DFT results

| Compound | Symmetry | Functional | DOS within ~0.2 eV of EF [states/eV per atom] | Spin polarisation near the Fermi level [%] | Largest atomic spin magnetic moment [Bohr magnetons] |
|---|---|---|---|---|---|
| FeMoO6Pb2 | No. 225 | WC | 0.194 | -99.39 | 3.574 |